## L12 MnZn3, (100) facet, MnZn-terminated, with 2 Zn beneath
r2SCAN results
E_vac − E_F: 4.4 eV

## tetragonal FeSb2O6 [P4_2/mnm, tetragonal], (001) facet, FeO2-terminated, with SbO2 beneath
r2SCAN results
E_vac − E_F: 5.2 eV

## tetragonal Sc2Ti2SbAs [I4mm, tetragonal], (101) facet, Sc-terminated, with Ti beneath
r2SCAN results
E_vac − E_F: 3.6 eV

## tetragonal Ag2ZnGeTe4 [I-4, tetragonal], (110) facet, AgGeTe2-terminated, with Te beneath
r²SCAN+rVV10 results
E_vac − E_F: 4.9 eV

## anti-Th3P4-type Tb4Bi3, (211) facet, Tb-terminated, with Tb and Bi beneath
r²SCAN+rVV10 results
E_vac − E_F: 2.8 eV

## orthorhombic ScIrGe [Pnma, orthorhombic], (101) facet, ScGe-terminated, with Sc beneath
r2SCAN results
E_vac − E_F: 3.5 eV

## Ca2NiPtO6 [C2/m], (20-1) surface, ending in half a plane of Ni over 2 O
r2SCAN results
E_vac − E_F: 4.5 eV

## orthorhombic Zr2CuZn3 [Pmm2, orthorhombic], (102) facet, terminated by 2 Zn, with Zr beneath
r2SCAN results
E_vac − E_F: 4.1 eV